Crystal	Symmetry	System	Functional	Remark	Result
V6Mo2Mn	C2/m	(010) surface, 8.5 Å film	DFT-HSE06	doubtful: it includes the strain energy of another functional's geometry	E_surf 2.90 J/m2
ZrPbO4	I41/a	(110) surface, 3.7 Å film	DFT-r2SCAN	-	electron affinity (EA) 5.64 eV
SnCuRhTi	F-43m	Hf_Ti, 1 of 8 replaced	DFT-HSE06	-	calculated widest gap in the density of states around EF 0.261 eV; calculated HOMO-LUMO gap 0.261 eV
Ir2Y5	C2/c	(001) surface plane, d_slab = 3.5 Å	DFT-PBEsol	-	vacuum work function 2.79 eV
Al2CuZr	P4/mmm	Ga_Al, 1 of 16 replaced	PET-OMAD-S (machine-learned potential)	-	substitutional energy -0.14 eV
SnPtTa6	Pm-3	Va_Pt^×, relative to the pure elements, supercell of 32 atoms	DFT-PBEsol	-	defect formation energy 5.35 eV
rock-salt gallium monotelluride	-	(110) surface plane, d_slab = 4.1 Å	DFT-r2SCAN	-	DOS within ~0.2 eV of EF 0.355 states/eV per atom
Al7Ta6	-	(10-11) film, approximately 13 Å thick	DFT-HSE06	-	vacuum work function 3.99 eV
Ni5Pd2Co	Immm	(001) surface plane, d_slab = 7.5 Å	BEEF-vdW	doubtful: it includes the strain energy of another functional's geometry	E_surf 1.88 J/m2
TiIrP	P31m	S substituting for P (9-fold site), 1 in 9	DFT-PBEsol	-	substitutional energy 0.88 eV
KMgH9C2O10	P-1	-	DFT-HSE06	-	calculated widest gap in the density of states around EF 7.031 eV; calculated HOMO-LUMO gap 7.031 eV
NiAs-type MgTe	P63/mmc	Sn substituting for Te, 1 in 36	DFT-HSE06	doubtful: the cell isn't fully relaxed	substitutional energy 3.55 eV
SnSi3CGe3	R3m	(11-20) surface plane, d_slab = 9.6 Å	DFT-PBEsol	-	vacuum work function 4.66 eV
AgPdZr	I4mm	-	DFT-r2SCAN	-	DOS within ~0.2 eV of EF 0.427 states/eV per atom; average band velocity magnitude at EF 4.893 10⁵ m/s
dialuminum triselenide	P3m1	sheet, 1L nanosheet	r2SCAN+D3(BJ)	-	cleavage energy Ecl 0.38 J/m2
GaRhZr	P-62m	(10-10) surface plane, d_slab = 6.2 Å	DFT-PBEsol	-	E_surf 2.24 J/m2